{"formula": "Rb2K2AuBr2Cl", "sg": "P2/m", "case": "+3.6% biaxial strain in the (001) plane, other dimensions held", "xc": "hybrid DFT (HSE06)", "mean distance to the nearest neighbour [Å]": 3.448, "shortest distance from K to its first shell of neighbours [Å]": 3.430, "longest distance from K to its first shell of neighbours [Å]": 3.525}
{"formula": "W2Cu", "sg": "P6_3/mmc", "case": "lattice parameters set to V2Cu values", "xc": "DFT (r2SCAN)", "mean distance to the nearest neighbour [Å]": 2.454, "mean distance from the W site to its first shell of neighbours [Å]": 2.755}
{"formula": "Fe6CoMn2Ni3", "sg": "P4mm", "case": "lattice parameters set to Fe6CoPt2Ni3 values", "xc": "DFT-PBEsol", "remark": "doubtful", "mean distance to the nearest neighbour [Å]": 2.506, "mean distance from the Mn site to its 12 nearest neighbours [Å]": 2.577}
{"formula": "Cr4InTe8", "sg": "F-43m", "case": "moments aligned ↑↑↓↓", "xc": "DFT-PBEsol", "mean distance to the nearest neighbour [Å]": 2.695}
{"formula": "CuFeBi", "sg": "P4/nmm", "case": "uniaxial ε_[001] = +1.6%, ε⊥ = 0", "xc": "DFT-PBEsol", "mean distance to the nearest neighbour [Å]": 2.622, "shortest distance from Cu to its first shell of neighbours [Å]": 2.526, "longest distance from Cu to its first shell of neighbours [Å]": 2.989}
{"formula": "PtCu3", "sg": "Pmm2", "case": "-3% uniaxial strain along [010], other dimensions held", "xc": "DFT-PBEsol", "mean distance to the nearest neighbour [Å]": 2.530, "shortest distance from Cu to its first shell of neighbours [Å]": 2.526, "longest distance from Cu to its first shell of neighbours [Å]": 2.737}
{"formula": "Ba2WTiO6", "sg": "Fm-3m", "case": "on the lattice of Sr2WTiO6", "xc": "DFT (r2SCAN)", "mean distance to the nearest neighbour [Å]": 2.131, "mean distance from the Ba site to its 12 nearest neighbours [Å]": 2.791}
{"formula": "TiSSe", "case": "sheet, uniaxially strained in-plane by +4%, normal to a shortest lattice vector, remaining dimensions unchanged", "xc": "DFT-PBEsol", "mean distance to the nearest neighbour [Å]": 2.450, "height between the outermost atoms [Å]": 2.913, "shortest distance from S to its first shell of neighbours [Å]": 2.397, "longest distance from S to its first shell of neighbours [Å]": 2.410}
{"formula": "TaNTe", "sg": "P4/nmm", "case": "lattice parameters set to UNTe values", "xc": "rVV10", "mean distance to the nearest neighbour [Å]": 2.539, "mean distance from the Ta site to its 4 nearest neighbours [Å]": 2.152}
{"formula": "Se", "sg": "C2221", "case": "+1% uniaxial strain along [100], other dimensions held", "xc": "rev-vdW-DF2", "mean distance to the nearest neighbour [Å]": 2.305, "shortest distance from Se to its first shell of neighbours [Å]": 2.305, "longest distance from Se to its first shell of neighbours [Å]": 2.519}
{"formula": "AuCu2GaS4", "sg": "I-42m", "case": "biaxially strained by +2% in the (001) plane, cell otherwise fixed", "xc": "DFT (r2SCAN)", "mean distance to the nearest neighbour [Å]": 2.328, "shortest distance from Ga to its first shell of neighbours [Å]": 2.309, "longest distance from Ga to its first shell of neighbours [Å]": 2.309}
{"formula": "LaZn4", "sg": "Cmcm", "case": "[001]–[100] shear strain: +3.6%", "xc": "DFT (r2SCAN)", "mean distance to the nearest neighbour [Å]": 2.649, "shortest distance from Zn to its first shell of neighbours [Å]": 2.480, "longest distance from Zn to its first shell of neighbours [Å]": 3.018}